First-principles data

According to r2SCAN, BFe2Ta (#63) has a total magnetic moment per atom of 0.88 μ_B/atom.

At the WC level, MnMoPtNi (Pmmm) (on the lattice of VMoPtNi) (remark: doubtful) shows a total magnetic moment per atom of 0.29 μ_B/atom.

According to PBEsol, stannite-type CuInMn2Se4 (+1% uniaxial strain along [110]) has a total magnetic moment per atom of 0.00 μ_B/atom.

At the PBEsol level, Cr3NiP4 (#6) shows a total magnetic moment per atom of 0.20 μ_B/atom.

According to optPBE-vdW, Co2Pd2Pt (I4mm) has a total magnetic moment per atom of 0.85 μ_B/atom.

According to vdW-DF-C09, Se2V (#164) (spins alternating (10-11) planes) (remark: doubtful) has a total magnetic moment per atom of 0.00 μ_B/atom.

According to r2SCAN, Pt2PuSi2 (#129) (remark: not the ground state) has a total magnetic moment per atom of 1.06 μ_B/atom.

At the PBEsol level, MnPt9Sc2 (#123) shows a total magnetic moment per atom of 0.33 μ_B/atom.

At the v2-sregTM level, Ba3O9Rh2Sr (#164) shows a total magnetic moment per atom of 0.27 μ_B/atom.

At the HSE06+D3(BJ) level, AmNTe (#129) shows a total magnetic moment per atom of 1.43 μ_B/atom.

According to HSEsol, Ag3Al3Co2 (#123) (at 10 GPa) has a total magnetic moment per atom of 0.32 μ_B/atom.

At the LDA (VWN) level, URuSn5 (P4/mmm) shows a total magnetic moment per atom of 0.33 μ_B/atom.

According to OFR2, GaMnRh2 (#225) has a total magnetic moment per atom of 1.03 μ_B/atom.

At the r2SCAN+rVV10 level, AgNi4Pt5 (#123) shows a total magnetic moment per atom of 0.53 μ_B/atom.

At the r2SCAN level, MnSb2Yb (#129) (spins up-up-down-down) (remark: 4f moments left out) shows a total magnetic moment per atom of 0.00 μ_B/atom.

At the PBEsol level, CdCsErTe3 (#63) (+0.75% uniaxial strain along [001]) shows a total magnetic moment per atom of 0.45 μ_B/atom.